Formula & Space group & Functional & B0 [GPa] \\
\hline
InSbO2F4 & P2/c, no. 13 & r2SCAN+rVV10 & 59 \\
Fe2CoPd3 & P4/mmm, no. 123 & r²SCAN & 176 \\
NiRu2Al3 & Cmmm, no. 65 & r²SCAN & 205 \\
NaW3C2N2 & P-3m1 & r²SCAN & 226 \\
Zr2SbN2 & P63/mmc & r²SCAN & 135 \\
RbTa22Nb4S4 & P4/mmm, no. 123 & r²SCAN & 105 \\
Ti2Fe4GeSi & P4/mmm, no. 123 & GGA-PBEsol & 243 \\
Al(NH3)PO4 & P3, no. 143 & r2SCAN+D4 & 29 \\
RbSrGa(PO4)2 & C222 & r²SCAN & 35 \\
Ti2FeCo3Ga2 & Pn-3m, no. 224 & r²SCAN & 161 \\
LiBiO3 & R3c, no. 161 & r²SCAN & 105 \\
Rb2HgSe & Fm-3m & r2SCAN+rVV10 & 20 \\
KCu3Ni3Sc(P2O7)4 & P1 & r2SCAN+U & 87 \\
NbCoAl & Cmcm, no. 63 & GGA-PBEsol & 197 \\
Mn2Rh2Sb & P4/nmm, no. 129 & GGA-PBEsol & 131 \\
Y2AlSiO5N & C2, no. 5 & r²SCAN & 130 \\
NiAu3Al8 & Pm-3m, no. 221 & r²SCAN & 119 \\
Ba2Ca3Si2N6 & P-1, no. 2 & r²SCAN & 80 \\
NaSc6RuI12 & P1, no. 1 & r2SCAN+rVV10 & 20 \\
Ag4Hg4V3O12(AsO4) & P2, no. 3 & r²SCAN & 61 \\
BiZnCl4 & P4/nnc & r²SCAN & 10 \\
MnHf29N40 & Cm & r²SCAN & 195 \\
ZrAlSi & Cmcm, no. 63 & r²SCAN & 114 \\
Cm3TaO7 & C222_1, no. 20 & r²SCAN & 140 \\